Crystal; Symmetry; Case; Functional; Remark; Result
wurtzite AlN; P63mc; Hf on Al's site next to Mg on Al's site, charge +1, spin 1/2, about Cs symmetry, nucleus: N with 4 Al at 1.89 to 1.90 Å, 2.89 Å from the atom with the most spin, mean of 2 alike; PBEsol on HSE06 geometries; -; "isotropic ¹⁴N hyperfine coupling a 1.44 MHz; axial ¹⁴N hyperfine coupling b (A∥ = a + 2b) 3.11 MHz; quadrupole coupling eQVzz/h of ¹⁴N 0.38 MHz; net spin on the atom (in its Voronoi cell) 0.060 electrons"
boron nitride; F-43m, #216; S substituting for N neighboring a vacancy on the B sublattice (SN–VB), charge +1, spin 1/2, about Cs symmetry, nucleus: N with 3 B at 1.53 to 1.55 Å, with the most spin, mean of 2 alike; PBEsol on HSE06 geometries; may be spin-contaminated; "isotropic ¹⁴N hyperfine coupling a 24.1 MHz; axial ¹⁴N hyperfine coupling b (A∥ = a + 2b) 21.5 MHz; quadrupole coupling eQVzz/h of ¹⁴N 1.85 MHz; net spin on the atom (in its Voronoi cell) 0.397 electrons"
gallium mononitride; -; Pb substituting for Ga (PbGa), charge 0, spin 1/2, about C3v symmetry, nucleus: N with 3 Ga at 1.92 Å and 1 Pb at 2.25 Å, with the most spin; HSE06; -; "isotropic ¹⁴N hyperfine coupling a 58.4 MHz; axial ¹⁴N hyperfine coupling b (A∥ = a + 2b) 9.98 MHz; quadrupole coupling eQVzz/h of ¹⁴N -0.06 MHz; net spin on the atom (in its Voronoi cell) 0.192 electrons; net s spin on the atom (in its PAW sphere) 0.021 electrons; net p spin on the atom (in its PAW sphere) 0.134 electrons"